formula	functional	remark	−ΔE_ads at the most stable site, relative to the free atom [eV]	energy of the transition state for crossing the sheet, with the free atom as zero [eV]	energy relative to an adatom on the pristine sheet at its deepest site [eV]	energy relative to an adatom on the pristine sheet at the transition state for passing through [eV]
one Au atom on free-standing single-layer 1H-MoS2 with a lone substitutional Re on one Mo position	RPBE on r2SCAN+rVV10 geometries	the same calculation in r2SCAN+rVV10 missed its lab check	0.88	5.33	-0.55	5.66